When a (11-23)-oriented Zr<sub>3</sub>O<sub>2</sub> surface (R-3c) is calculated with DFT (r2SCAN), the electron work function is 3.40 eV. When the (001) surface of BaAg (Pnma) is calculated with r2SCAN+rVV10, the electron work function is 2.40 eV. When a (121)-oriented NaPd<sub>2</sub>AuSi<sub>2</sub> surface (Imma) is calculated with DFT (r2SCAN), the electron work function is 4.23 eV. When a (111)-oriented Zr<sub>5</sub>In<sub>4</sub>Al surface (P4/mmm) is calculated with DFT (r2SCAN), the electron work function is 3.79 eV.